Computed values

Compound  System  Theory  Remark  Harmonic O-H stretch wavenumber [cm-1]  O-H bond length [Å]  Bader charge of H [e]
H interstitial in amorphous In-Ga-Zn-O (In:Ga:Zn = 4:2:3)  q = -1, H attached to an O that binds In at 2.14 Å, 2.18 Å and 2.22 Å, with the second-nearest O 1.48 Å from H  DFT (r2SCAN)  a learned potential made the glass; this method's wavenumbers just missed their lab check  2603  1.020  0.64
H interstitial in low-density amorphous InGaZnO4 (5.24 g/cm³)  q = -1, H attached to an O that binds In at 2.27 Å, 2.31 Å and 2.31 Å, with the second-nearest O 1.67 Å from H  DFT (r2SCAN)  a learned potential made the glass; this method's wavenumbers just missed their lab check  3089  0.997  0.61
H interstitial in amorphous In-Ga-Zn-O (In:Ga:Zn = 2:1:3)  Q = +1, μ_3-hydroxo, r(M–O) = 1.98, 2.25, 2.29 Å for M = Ga, Zn, In, shortest r(H···O′) = 2.3 Å  DFT (r2SCAN)  a learned potential made the glass; this method's wavenumbers just missed their lab check  3588  0.975  0.59
H interstitial in amorphous In-Ga-Zn-O (In:Ga:Zn = 2:1:1)  OH species in charge state -1, O–Ga bond length 2.03 Å, O–In bond length 2.30 Å, nonbonded H···O 1.97 Å to the next O  DFT (r2SCAN)  a learned potential made the glass; this method's wavenumbers just missed their lab check  3469  0.980  0.61
hydrogen interstitial (H_i) in amorphous In-Ga oxide with In:Ga = 1:2  -1 charge state, OH with O bonded to Ga×2 (2.06/2.08 Å) and In (2.23 Å), d(H···O) = 1.45 Å to the next O  DFT (r2SCAN)  a learned potential made the glass; this method's wavenumbers just missed their lab check  2378  1.033  0.62
interstitial H in amorphous In-Ga-Zn oxide (In:Ga:Zn = 2:2:1)  charge +1, as a hydroxyl whose O is bonded to Zn at 2.02 Å, Ga at 2.03 Å, In at 2.30 Å, with the next O 2.12 Å from H  DFT (r2SCAN)  a learned potential made the glass; this method's wavenumbers just missed their lab check  3623  0.971  0.58
interstitial H in amorphous In-Ga-Zn oxide (In:Ga:Zn = 2:3:1)  charge -1, as a hydroxyl whose O is bonded to Zn at 1.98 Å, In at 2.12 Å, with the next O 1.78 Å from H  DFT (r2SCAN)  a learned potential made the glass; this method's wavenumbers just missed their lab check  3348  0.984  0.60
interstitial H in amorphous In-Ga-Sn oxide (In:Ga:Sn = 4:1:1)  charge +1, as a hydroxyl whose O is bonded to Ga at 2.03 Å, Sn at 2.31 Å, In at 2.35 Å, with the next O 1.4 Å from H  DFT (r2SCAN)  a learned potential made the glass; this method's wavenumbers just missed their lab check  2174  1.049  0.63
H interstitial in amorphous In-Ga-Zn-O (In:Ga:Zn = 1:1:2)  Q = -1, μ_3-hydroxo, r(M–O) = 1.88, 2.03, 2.30 Å for M = Ga, Zn, In, shortest r(H···O′) = 1.51 Å  DFT (r2SCAN)  a learned potential made the glass; this method's wavenumbers just missed their lab check  2446  1.033  0.63
hydrogen interstitial (H_i) in amorphous In-Ga oxide with In:Ga = 2:1  q = -1, H attached to an O that binds In at 2.09 Å, 2.35 Å and 2.53 Å, with the second-nearest O 1.72 Å from H  DFT (r2SCAN)  a learned potential made the glass; this method's wavenumbers just missed their lab check  3487  0.974  0.58
H interstitial in amorphous In-Ga-Zn-O (In:Ga:Zn = 2:1:2)  OH species in charge state +1, O–Zn bond length 1.94 Å, O–In bond length 2.06 Å, nonbonded H···O 1.67 Å to the next O  DFT (r2SCAN)  a learned potential made the glass; this method's wavenumbers just missed their lab check  3381  0.979  0.61
hydrogen interstitial (H_i) in amorphous In-Zn oxide with In:Zn = 1:5  q = +1, H attached to an O that binds Zn at 2.01 Å, 2.03 Å and 2.19 Å, with the second-nearest O 1.72 Å from H  DFT (r2SCAN)  a learned potential made the glass; this method's wavenumbers just missed their lab check  3294  0.984  0.60
H interstitial in amorphous In-Ga-Zn-O (In:Ga:Zn = 1:3:6)  q = -1, O–H group with O–Zn = 1.92, 2.05 Å and H···O = 1.76 Å to the next O  DFT (r2SCAN)  a learned potential made the glass; this method's wavenumbers just missed their lab check  3355  0.982  0.60
hydrogen interstitial (H_i) in amorphous In-Ga oxide with In:Ga = 1:5  charge: +1, species: hydroxyl, metal neighbors of O: Ga 2.00 Å, In 2.23 Å, Ga 2.26 Å, H to next O: 1.86 Å  DFT (r2SCAN)  a learned potential made the glass; this method's wavenumbers just missed their lab check  3413  0.981  0.61
H interstitial in amorphous In-Ga-Zn-O (In:Ga:Zn = 3:1:1)  q = -1, H attached to an O that binds In at 2.22 Å, 2.22 Å and 2.35 Å, with the second-nearest O 2.1 Å from H  DFT (r2SCAN)  a learned potential made the glass; this method's wavenumbers just missed their lab check  3618  0.973  0.59
H interstitial in amorphous Ga2O3  q = -1, O–H group with O–Ga = 1.95, 2.02 Å and H···O = 2.45 Å to the next O  DFT (r2SCAN)  a learned potential made the glass; this method's wavenumbers just missed their lab check  3790  0.964  0.60
interstitial H in amorphous In-Zn oxide (In:Zn = 5:1)  charge +1, as a hydroxyl whose O is bonded to In at 2.10 Å, In at 2.29 Å, In at 2.38 Å, with the next O 1.72 Å from H  DFT (r2SCAN)  a learned potential made the glass; this method's wavenumbers just missed their lab check  3006  1.002  0.61
hydrogen interstitial (H_i) in amorphous In-Zn oxide with In:Zn = 1:1  q = -1, H attached to an O that binds In at 2.08 Å, 2.29 Å and 2.44 Å, with the second-nearest O 2.4 Å from H  DFT (r2SCAN)  a learned potential made the glass; this method's wavenumbers just missed their lab check  3677  0.971  0.61
H interstitial in amorphous In-Ga-Zn-O (In:Ga:Zn = 1:2:1)  +1 charge state, OH with O bonded to In×2 (2.17/2.26 Å) and Zn (2.26 Å), d(H···O) = 2.4 Å to the next O  DFT (r2SCAN)  a learned potential made the glass; this method's wavenumbers just missed their lab check  3648  0.971  0.58
hydrogen interstitial (H_i) in amorphous Ga-Zn oxide with Ga:Zn = 1:2  OH species in charge state +1, O–Ga bond length 1.88 Å, O–Zn bond length 1.96 Å, nonbonded H···O 1.67 Å to the next O  DFT (r2SCAN)  a learned potential made the glass; this method's wavenumbers just missed their lab check  3142  0.993  0.62
H interstitial in amorphous In-Ga-Zn-O (In:Ga:Zn = 3:1:2)  charge state q = +1, hydroxyl with r(O–Zn) = 1.99 Å, r(O–In) = 2.21, 2.45 Å and r(H···O) = 2.27 Å to the next O  DFT (r2SCAN)  a learned potential made the glass; this method's wavenumbers just missed their lab check  3699  0.967  0.57
hydrogen interstitial (H_i) in amorphous In-Zn oxide with In:Zn = 2:1  -1 charge state, OH with O bonded to Zn×2 (1.96/2.06 Å) and In (2.24 Å), d(H···O) = 2.22 Å to the next O  DFT (r2SCAN)  a learned potential made the glass; this method's wavenumbers just missed their lab check  3349  0.979  0.50
interstitial H in amorphous In-Ga-Zn oxide (In:Ga:Zn = 4:1:1)  charge -1, as a hydroxyl whose O is bonded to Zn at 2.04 Å, In at 2.15 Å, In at 2.18 Å, with the next O 1.48 Å from H  DFT (r2SCAN)  a learned potential made the glass; this method's wavenumbers just missed their lab check  2597  1.023  0.64
interstitial H in amorphous In-Ga-Zn oxide (In:Ga:Zn = 5:1:6)  charge -1, as a hydroxyl whose O is bonded to In at 2.14 Å, In at 2.18 Å, In at 2.59 Å, with the next O 1.59 Å from H  DFT (r2SCAN)  a learned potential made the glass; this method's wavenumbers just missed their lab check  2944  1.003  0.62
H interstitial in amorphous In-Ga-Zn-O (In:Ga:Zn = 3:2:1)  OH species in charge state +1, O–Ga bond length 1.84 Å, O–In bond length 2.07 Å, nonbonded H···O 1.61 Å to the next O  DFT (r2SCAN)  a learned potential made the glass; this method's wavenumbers just missed their lab check  3009  0.999  0.62
H interstitial in amorphous In-Ga-Zn-O (In:Ga:Zn = 1:1:4)  q = +1, H attached to an O that binds Zn at 1.99 Å, 2.04 Å and 2.14 Å, with the second-nearest O 1.9 Å from H  DFT (r2SCAN)  a learned potential made the glass; this method's wavenumbers just missed their lab check  3359  0.984  0.60
interstitial H in amorphous In-Sn-Zn oxide (In:Sn:Zn = 3:1:2)  charge +1, as a hydroxyl whose O is bonded to Sn at 2.06 Å, In at 2.20 Å, with the next O 1.6 Å from H  DFT (r2SCAN)  a learned potential made the glass; this method's wavenumbers just missed their lab check  2808  1.010  0.63
interstitial H in amorphous Ga-Zn oxide (Ga:Zn = 1:1)  charge +1, as a hydroxyl whose O is bonded to Zn at 1.97 Å, Ga at 2.03 Å, Zn at 2.16 Å, with the next O 1.76 Å from H  DFT (r2SCAN)  a learned potential made the glass; this method's wavenumbers just missed their lab check  3156  0.995  0.62
hydrogen interstitial (H_i) in amorphous In-Zn oxide with In:Zn = 1:3  +1 charge state, OH with O bonded to Zn×2 (2.04/2.07 Å) and In (2.31 Å), d(H···O) = 1.64 Å to the next O  DFT (r2SCAN)  a learned potential made the glass; this method's wavenumbers just missed their lab check  2940  1.005  0.61
interstitial H in amorphous In-Ga-Zn oxide (In:Ga:Zn = 1:3:2)  charge -1, as a hydroxyl whose O is bonded to Ga at 1.96 Å, Zn at 1.99 Å, Zn at 2.14 Å, with the next O 1.61 Å from H  DFT (r2SCAN)  a learned potential made the glass; this method's wavenumbers just missed their lab check  2708  1.017  0.63
H interstitial in amorphous In-Ga-Zn-O (In:Ga:Zn = 10:1:1)  OH species in charge state -1, O–Ga bond length 1.89 Å, O–In bond length 2.18 Å, nonbonded H···O 1.89 Å to the next O  DFT (r2SCAN)  a learned potential made the glass; this method's wavenumbers just missed their lab check  3490  0.976  0.58
H interstitial in amorphous In-Ga-Zn-O (In:Ga:Zn = 1:4:1)  OH species in charge state +1, O–Ga bond length 1.94 Å, O–Zn bond length 2.04 Å, nonbonded H···O 2.44 Å to the next O  DFT (r2SCAN)  a learned potential made the glass; this method's wavenumbers just missed their lab check  3689  0.970  0.60